Simulation summary

gallium nitride GaN, iron in an interstitial position (Fe_i), +2 charge state with 4 unpaired e⁻
functional: HSE06 hybrid DFT
Fe–N distance to the 3 nearest N neighbors: 1.96 Å
Fe–Ga distance to the 3 nearest Ga neighbors: 2.44 Å
distance from Fe to each of its 4th through 6th closest Ga neighbors: 2.44 Å